Relaxed structures from a DFT study of Zn(C2H5)2 adsorbed on Mo(110) precovered with 5.3 Br per nm²

They can include metastable forms and reference structures, such as a clean host or a free molecule. Learned potentials proposed many of the starting structures, and made any amorphous part.

A slab (Br6C4H10Mo64Zn), relaxed in rev-vdW-DF2 with the first 32 atoms held:
85
Lattice="10.9074 0 0 -3.6358 10.2836 0 0 0 25" pbc="T T F"
Mo 0 0 6
Mo 2.727 0 6
Mo 5.454 0 6
Mo 8.181 0 6
Mo -0.909 2.571 6
Mo 1.818 2.571 6
Mo 4.545 2.571 6
Mo 7.272 2.571 6
Mo -1.818 5.142 6
Mo 0.909 5.142 6
Mo 3.636 5.142 6
Mo 6.363 5.142 6
Mo -2.727 7.713 6
Mo 0 7.713 6
Mo 2.727 7.713 6
Mo 5.454 7.713 6
Mo 0.909 1.285 8.226
Mo 3.636 1.285 8.226
Mo 6.363 1.285 8.226
Mo 9.089 1.285 8.226
Mo 0 3.856 8.226
Mo 2.727 3.856 8.226
Mo 5.454 3.856 8.226
Mo 8.181 3.856 8.226
Mo -0.909 6.427 8.226
Mo 1.818 6.427 8.226
Mo 4.545 6.427 8.226
Mo 7.272 6.427 8.226
Mo -1.818 8.998 8.226
Mo 0.909 8.998 8.226
Mo 3.636 8.998 8.226
Mo 6.363 8.998 8.226
Mo 10.885 0.015 10.439
Mo -1.803 5.131 10.426
Mo 3.622 5.156 10.449
Mo -0.009 7.708 10.444
Mo 5.459 7.717 10.447
Mo 1.829 10.269 10.45
Mo 8.176 0.013 10.474
Mo -0.907 2.573 10.485
Mo 1.813 2.57 10.473
Mo 4.547 2.571 10.473
Mo 7.285 2.563 10.486
Mo 0.914 5.133 10.464
Mo 6.355 5.146 10.471
Mo -2.727 7.713 10.465
Mo 2.727 7.713 10.478
Mo -0.903 10.277 10.473
Mo 3.698 1.254 12.577
Mo 8.163 3.822 12.638
Mo -0.052 3.928 12.628
Mo 5.386 3.892 12.582
Mo 1.781 6.441 12.555
Mo 7.344 6.36 12.562
Mo -0.888 6.453 12.631
Mo 3.666 8.985 12.555
Mo 6.341 8.958 12.629
Mo -1.888 9.06 12.561
Mo 9.18 1.213 12.722
Mo 0.925 1.325 12.65
Mo 6.358 1.295 12.724
Mo 2.736 3.844 12.726
Mo 4.561 6.423 12.732
Mo 0.891 8.996 12.729
H 8.887 0.062 14.752
Br 2.497 1.973 14.773
Zn 9.954 2.685 14.779
Br 6.59 3.181 14.776
Br 2.918 5.688 14.774
Br 6.233 7.285 14.759
Br -0.794 8.109 14.761
Br 2.499 9.733 14.773
H 0.124 5.11 15.122
C 9.294 0.868 15.405
C -0.42 4.37 15.733
H -3.317 10.157 15.672
H -1.407 4.824 15.931
H 8.422 1.185 16.003
C 10.4 0.269 16.282
H 1.325 3.627 16.842
H 6.375 9.716 16.889
H -0.077 1.004 16.979
C 0.344 4.087 17.029
H 0.529 5.023 17.586
H -0.214 3.413 17.697

A slab (Br6C4H10Mo64Zn), relaxed in rev-vdW-DF2 with the first 32 atoms held:
85
Lattice="10.9074 0 0 -3.6358 10.2836 0 0 0 25" pbc="T T F"
Mo 0 0 6
Mo 2.727 0 6
Mo 5.454 0 6
Mo 8.181 0 6
Mo -0.909 2.571 6
Mo 1.818 2.571 6
Mo 4.545 2.571 6
Mo 7.272 2.571 6
Mo -1.818 5.142 6
Mo 0.909 5.142 6
Mo 3.636 5.142 6
Mo 6.363 5.142 6
Mo -2.727 7.713 6
Mo 0 7.713 6
Mo 2.727 7.713 6
Mo 5.454 7.713 6
Mo 0.909 1.285 8.226
Mo 3.636 1.285 8.226
Mo 6.363 1.285 8.226
Mo 9.089 1.285 8.226
Mo 0 3.856 8.226
Mo 2.727 3.856 8.226
Mo 5.454 3.856 8.226
Mo 8.181 3.856 8.226
Mo -0.909 6.427 8.226
Mo 1.818 6.427 8.226
Mo 4.545 6.427 8.226
Mo 7.272 6.427 8.226
Mo -1.818 8.998 8.226
Mo 0.909 8.998 8.226
Mo 3.636 8.998 8.226
Mo 6.363 8.998 8.226
Mo 0.007 0.006 10.444
Mo 1.807 2.579 10.439
Mo 7.279 2.574 10.45
Mo 3.635 5.132 10.439
Mo 9.057 5.168 10.438
Mo 2.728 0.003 10.483
Mo 5.446 0.005 10.479
Mo -0.901 2.566 10.464
Mo 4.542 2.569 10.48
Mo 0.916 5.133 10.463
Mo 6.362 5.146 10.465
Mo -0.003 7.705 10.453
Mo 2.728 7.727 10.479
Mo 5.472 7.698 10.46
Mo 8.177 7.717 10.466
Mo 4.533 10.275 10.482
Mo -0.077 3.913 12.528
Mo 3.59 1.315 12.575
Mo 9.088 1.265 12.593
Mo 5.477 3.811 12.582
Mo 8.127 3.843 12.608
Mo 1.853 6.424 12.578
Mo 4.488 6.372 12.622
Mo -0.92 6.494 12.621
Mo 3.714 8.945 12.627
Mo -1.765 8.986 12.597
Mo 6.388 9.059 12.629
Mo 0.889 1.286 12.701
Mo 6.38 1.289 12.717
Mo 2.717 3.867 12.706
Mo 0.91 8.979 12.725
Mo 7.29 6.424 12.799
H 8.066 5.618 14.425
Br 1.034 3.119 14.732
Br 4.767 0.487 14.763
Br 8.073 2.255 14.803
Br 4.266 4.647 14.767
Br 0.628 7.067 14.788
Zn 5.598 7.61 14.797
Br -2.998 9.847 14.758
C 7.312 6.216 15.098
H 6.662 5.416 15.487
H -2.058 7.559 15.902
C 8.163 6.771 16.234
H 3.649 7.967 16.382
C 4.737 7.983 16.558
H 4.936 10.162 16.582
H 8.776 5.969 16.684
H 7.528 7.18 17.035
H 4.969 7.117 17.202
C 5.159 9.293 17.22
H 6.239 9.321 17.434
H 4.638 9.452 18.181

A slab (Br6C4H10Mo64Zn), relaxed in rev-vdW-DF2 with the first 32 atoms held:
85
Lattice="10.9074 0 0 -3.6358 10.2836 0 0 0 25" pbc="T T F"
Mo 0 0 6
Mo 2.727 0 6
Mo 5.454 0 6
Mo 8.181 0 6
Mo -0.909 2.571 6
Mo 1.818 2.571 6
Mo 4.545 2.571 6
Mo 7.272 2.571 6
Mo -1.818 5.142 6
Mo 0.909 5.142 6
Mo 3.636 5.142 6
Mo 6.363 5.142 6
Mo -2.727 7.713 6
Mo 0 7.713 6
Mo 2.727 7.713 6
Mo 5.454 7.713 6
Mo 0.909 1.285 8.226
Mo 3.636 1.285 8.226
Mo 6.363 1.285 8.226
Mo 9.089 1.285 8.226
Mo 0 3.856 8.226
Mo 2.727 3.856 8.226
Mo 5.454 3.856 8.226
Mo 8.181 3.856 8.226
Mo -0.909 6.427 8.226
Mo 1.818 6.427 8.226
Mo 4.545 6.427 8.226
Mo 7.272 6.427 8.226
Mo -1.818 8.998 8.226
Mo 0.909 8.998 8.226
Mo 3.636 8.998 8.226
Mo 6.363 8.998 8.226
Mo 5.444 0.006 10.432
Mo 3.648 5.133 10.44
Mo 9.078 5.155 10.441
Mo -3.618 10.268 10.443
Mo -0.929 10.275 10.446
Mo 8.177 -0.001 10.467
Mo -0.911 2.576 10.469
Mo 1.817 2.576 10.458
Mo 4.54 2.573 10.455
Mo 7.252 2.584 10.529
Mo 0.902 5.148 10.483
Mo 6.356 5.141 10.457
Mo -2.713 7.725 10.459
Mo 0.001 7.717 10.455
Mo 2.738 7.708 10.474
Mo 5.453 7.708 10.462
Mo 9.163 1.233 12.548
Mo 3.663 1.275 12.534
Mo 7.289 6.4 12.532
Mo -0.112 3.895 12.584
Mo 1.818 6.431 12.576
Mo -1.752 8.961 12.586
Mo 0.939 9.032 12.643
Mo 3.567 9.084 12.586
Mo 0.931 1.288 12.705
Mo 6.403 1.273 12.743
Mo 8.187 3.82 12.733
Mo 2.673 3.885 12.653
Mo 5.309 3.939 12.684
Mo 4.501 6.456 12.666
Mo 6.362 8.984 12.704
Mo -0.911 6.413 12.766
Br 4.732 2.197 14.725
Br 1.138 3.11 14.744
Br 6.696 5.093 14.721
H -1.399 5.407 14.735
Br 8.2 1.933 14.821
Zn 0.053 7.816 14.771
Br 4.687 8.178 14.76
Br -2.912 9.766 14.77
H 1.825 9.753 15.202
C -1.101 6.263 15.39
H -2.047 6.724 15.711
C 1.095 9.188 15.801
H 0.336 9.912 16.139
H 0.716 5.453 16.36
C -0.337 5.675 16.588
H 2.457 7.688 16.666
H -0.8 4.733 16.934
C 1.803 8.516 16.982
H -0.346 6.375 17.435
H 2.44 9.241 17.521
H 1.089 8.105 17.71

A slab (Br6C4H10Mo64Zn), relaxed in rev-vdW-DF2 with the first 32 atoms held:
85
Lattice="10.9074 0 0 -3.6358 10.2836 0 0 0 25" pbc="T T F"
Mo 0 0 6
Mo 2.727 0 6
Mo 5.454 0 6
Mo 8.181 0 6
Mo -0.909 2.571 6
Mo 1.818 2.571 6
Mo 4.545 2.571 6
Mo 7.272 2.571 6
Mo -1.818 5.142 6
Mo 0.909 5.142 6
Mo 3.636 5.142 6
Mo 6.363 5.142 6
Mo -2.727 7.713 6
Mo 0 7.713 6
Mo 2.727 7.713 6
Mo 5.454 7.713 6
Mo 0.909 1.285 8.226
Mo 3.636 1.285 8.226
Mo 6.363 1.285 8.226
Mo 9.089 1.285 8.226
Mo 0 3.856 8.226
Mo 2.727 3.856 8.226
Mo 5.454 3.856 8.226
Mo 8.181 3.856 8.226
Mo -0.909 6.427 8.226
Mo 1.818 6.427 8.226
Mo 4.545 6.427 8.226
Mo 7.272 6.427 8.226
Mo -1.818 8.998 8.226
Mo 0.909 8.998 8.226
Mo 3.636 8.998 8.226
Mo 6.363 8.998 8.226
Mo -0.882 2.553 10.447
Mo 4.532 2.584 10.449
Mo 6.372 5.146 10.446
Mo 8.17 7.722 10.425
Mo 2.714 0.005 10.484
Mo 5.452 0.001 10.478
Mo 8.18 0.006 10.466
Mo 1.823 2.563 10.472
Mo 7.263 2.58 10.468
Mo -1.815 5.137 10.471
Mo 0.898 5.141 10.457
Mo 3.635 5.142 10.478
Mo 0.004 7.711 10.477
Mo 2.74 7.701 10.457
Mo 5.444 7.716 10.456
Mo 7.271 10.273 10.462
Mo 2.692 3.888 12.545
Mo 9.062 1.235 12.632
Mo 6.303 1.315 12.579
Mo 8.256 3.783 12.558
Mo 4.588 6.423 12.561
Mo -0.982 6.494 12.554
Mo 6.41 8.936 12.578
Mo 0.97 8.974 12.58
Mo 0.847 1.296 12.711
Mo 3.636 1.277 12.739
Mo -0.001 3.888 12.667
Mo 5.473 3.86 12.722
Mo 1.809 6.437 12.743
Mo 7.24 6.422 12.65
Mo -1.825 9.047 12.676
Mo 3.643 9.014 12.744
H 0.917 2.728 14.351
Br 7.161 4.712 14.741
Br 7.5 0.609 14.788
Br 3.871 3.142 14.755
Br 0.101 5.662 14.78
Br 3.467 7.188 14.784
Br -0.228 9.678 14.795
Zn -3.563 10.132 14.827
C 0.384 1.977 15.038
H -0.653 2.332 15.141
H 6.235 7.272 15.994
H 7.975 7.354 16.307
H 2.069 1.573 16.41
C 1.105 2.101 16.389
H 1.295 3.158 16.645
C 6.996 7.736 16.638
C 6.933 9.255 16.571
H 5.941 9.63 16.876
H 0.477 1.68 17.187
H -3.235 9.704 17.256
H 6.83 7.363 17.665

A slab (Br6C4H10Mo64Zn), relaxed in rev-vdW-DF2 with the first 32 atoms held:
85
Lattice="10.9074 0 0 -3.6358 10.2836 0 0 0 25" pbc="T T F"
Mo 0 0 6
Mo 2.727 0 6
Mo 5.454 0 6
Mo 8.181 0 6
Mo -0.909 2.571 6
Mo 1.818 2.571 6
Mo 4.545 2.571 6
Mo 7.272 2.571 6
Mo -1.818 5.142 6
Mo 0.909 5.142 6
Mo 3.636 5.142 6
Mo 6.363 5.142 6
Mo -2.727 7.713 6
Mo 0 7.713 6
Mo 2.727 7.713 6
Mo 5.454 7.713 6
Mo 0.909 1.285 8.226
Mo 3.636 1.285 8.226
Mo 6.363 1.285 8.226
Mo 9.089 1.285 8.226
Mo 0 3.856 8.226
Mo 2.727 3.856 8.226
Mo 5.454 3.856 8.226
Mo 8.181 3.856 8.226
Mo -0.909 6.427 8.226
Mo 1.818 6.427 8.226
Mo 4.545 6.427 8.226
Mo 7.272 6.427 8.226
Mo -1.818 8.998 8.226
Mo 0.909 8.998 8.226
Mo 3.636 8.998 8.226
Mo 6.363 8.998 8.226
Mo 8.176 -0.001 10.45
Mo 3.627 5.123 10.443
Mo 9.087 5.124 10.446
Mo -2.718 7.73 10.447
Mo 2.729 7.731 10.444
Mo 0.009 0.009 10.463
Mo 5.461 0.004 10.473
Mo 1.804 2.576 10.489
Mo 4.536 2.561 10.46
Mo 7.278 2.573 10.451
Mo 9.992 2.569 10.477
Mo 0.902 5.146 10.47
Mo 6.357 5.141 10.462
Mo 0.008 7.708 10.47
Mo 5.46 7.713 10.463
Mo -0.895 10.278 10.49
Mo 6.436 1.249 12.619
Mo 9.02 1.32 12.622
Mo 8.219 3.843 12.636
Mo 5.419 3.935 12.616
Mo -0.921 6.433 12.608
Mo 1.831 6.419 12.605
Mo 7.29 6.383 12.597
Mo 4.529 6.468 12.592
Mo 6.396 8.919 12.62
Mo 3.594 9.012 12.631
Mo 0.993 1.214 12.662
Mo 3.55 1.358 12.662
Mo 2.838 3.813 12.658
Mo -0.068 3.936 12.696
Mo 0.979 8.919 12.697
Mo -1.928 9.042 12.662
Br 4.979 0.617 14.742
Br -0.695 8 14.743
Br 4.851 8.105 14.74
Br -0.428 1.971 14.752
Br 6.93 4.729 14.751
Br 1.658 4.868 14.75
H 7.476 9.055 15.868
H 2.902 2.417 16.255
C 7.542 9.282 16.947
Zn 1.512 0.498 17.094
H 6.544 9.664 17.231
C 2.666 2.062 17.273
H -2.061 7.591 17.467
H 7.119 7.213 17.557
H 3.629 1.752 17.714
H 1.081 3.532 17.683
C 7.864 8.008 17.738
C 2.044 3.197 18.101
H 2.7 4.084 18.142
H 7.882 8.191 18.823
H 1.852 2.89 19.14

A slab (Br6C4H10Mo64Zn), relaxed in rev-vdW-DF2 with the first 32 atoms held:
85
Lattice="10.9074 0 0 -3.6358 10.2836 0 0 0 30" pbc="T T F"
Mo 0 0 6
Mo 2.727 0 6
Mo 5.454 0 6
Mo 8.181 0 6
Mo -0.909 2.571 6
Mo 1.818 2.571 6
Mo 4.545 2.571 6
Mo 7.272 2.571 6
Mo -1.818 5.142 6
Mo 0.909 5.142 6
Mo 3.636 5.142 6
Mo 6.363 5.142 6
Mo -2.727 7.713 6
Mo 0 7.713 6
Mo 2.727 7.713 6
Mo 5.454 7.713 6
Mo 0.909 1.285 8.226
Mo 3.636 1.285 8.226
Mo 6.363 1.285 8.226
Mo 9.089 1.285 8.226
Mo 0 3.856 8.226
Mo 2.727 3.856 8.226
Mo 5.454 3.856 8.226
Mo 8.181 3.856 8.226
Mo -0.909 6.427 8.226
Mo 1.818 6.427 8.226
Mo 4.545 6.427 8.226
Mo 7.272 6.427 8.226
Mo -1.818 8.998 8.226
Mo 0.909 8.998 8.226
Mo 3.636 8.998 8.226
Mo 6.363 8.998 8.226
Mo 3.626 5.124 10.446
Mo 9.087 5.124 10.446
Mo -2.717 7.731 10.445
Mo 2.73 7.73 10.446
Mo 0.007 0.01 10.461
Mo 5.459 0 10.478
Mo 8.174 0 10.454
Mo 1.806 2.575 10.488
Mo 4.538 2.561 10.461
Mo 7.278 2.571 10.454
Mo 9.993 2.569 10.477
Mo 0.901 5.146 10.475
Mo 6.358 5.141 10.464
Mo 0.009 7.707 10.475
Mo 5.458 7.713 10.463
Mo -0.896 10.28 10.488
Mo 6.437 1.247 12.628
Mo 9.018 1.324 12.628
Mo 8.222 3.841 12.637
Mo 5.417 3.935 12.619
Mo -0.922 6.431 12.614
Mo 1.83 6.423 12.617
Mo 7.29 6.385 12.594
Mo 4.524 6.469 12.594
Mo 6.399 8.918 12.616
Mo 3.596 9.014 12.639
Mo 0.994 1.211 12.66
Mo 3.551 1.36 12.661
Mo 2.838 3.813 12.658
Mo -0.07 3.937 12.698
Mo 0.98 8.917 12.698
Mo -1.929 9.04 12.657
Br 6.934 4.734 14.746
Br 4.961 0.628 14.756
Br -0.415 1.931 14.759
Br 1.645 4.854 14.755
Br -0.752 7.997 14.76
Br 4.889 8.122 14.751
H 4.236 3.78 16.441
H 3.911 2.409 17.511
C 4.223 3.465 17.499
H 6.367 3.105 17.631
H 3.427 4.042 17.995
H 5.888 4.729 18.109
C 5.588 3.668 18.176
Zn 5.69 3.137 20.051
C 5.819 2.609 21.921
H 5.584 1.533 21.984
H 6.878 2.699 22.218
H 3.862 3.302 22.644
C 4.93 3.402 22.89
H 5.164 4.478 22.875
H 5.054 3.062 23.932

A slab (Br6Mo64), relaxed in rev-vdW-DF2 with the first 32 atoms held:
70
Lattice="10.9074 0 0 -3.6358 10.2836 0 0 0 25" pbc="T T F"
Mo 0 0 6
Mo 2.727 0 6
Mo 5.454 0 6
Mo 8.181 0 6
Mo -0.909 2.571 6
Mo 1.818 2.571 6
Mo 4.545 2.571 6
Mo 7.272 2.571 6
Mo -1.818 5.142 6
Mo 0.909 5.142 6
Mo 3.636 5.142 6
Mo 6.363 5.142 6
Mo -2.727 7.713 6
Mo 0 7.713 6
Mo 2.727 7.713 6
Mo 5.454 7.713 6
Mo 0.909 1.285 8.226
Mo 3.636 1.285 8.226
Mo 6.363 1.285 8.226
Mo 9.089 1.285 8.226
Mo 0 3.856 8.226
Mo 2.727 3.856 8.226
Mo 5.454 3.856 8.226
Mo 8.181 3.856 8.226
Mo -0.909 6.427 8.226
Mo 1.818 6.427 8.226
Mo 4.545 6.427 8.226
Mo 7.272 6.427 8.226
Mo -1.818 8.998 8.226
Mo 0.909 8.998 8.226
Mo 3.636 8.998 8.226
Mo 6.363 8.998 8.226
Mo 10.892 0.009 10.415
Mo -1.803 5.133 10.415
Mo 8.177 0.014 10.471
Mo -0.909 2.571 10.466
Mo 1.824 2.56 10.464
Mo 4.545 2.571 10.484
Mo 7.265 2.583 10.464
Mo 0.912 5.128 10.47
Mo 6.355 5.147 10.485
Mo 3.623 5.153 10.455
Mo -2.727 7.713 10.483
Mo -0.01 7.711 10.451
Mo 2.727 7.713 10.479
Mo 5.463 7.714 10.452
Mo -0.902 10.279 10.484
Mo 1.83 10.273 10.455
Mo 9.177 1.245 12.577
Mo 3.696 1.26 12.592
Mo -0.087 3.897 12.576
Mo 5.393 3.882 12.592
Mo 1.776 6.436 12.565
Mo 7.348 6.357 12.561
Mo 3.677 8.989 12.566
Mo -1.895 9.069 12.56
Mo 0.898 1.32 12.66
Mo 6.359 1.305 12.729
Mo 2.729 3.837 12.73
Mo 8.191 3.824 12.659
Mo -0.87 6.417 12.66
Mo 4.554 6.431 12.731
Mo 0.899 8.996 12.73
Mo 6.323 9.009 12.661
Br 6.237 7.334 14.747
Br -0.783 8.091 14.746
Br 2.404 1.977 14.771
Br 6.687 3.164 14.77
Br 2.912 5.661 14.775
Br 2.54 9.765 14.775
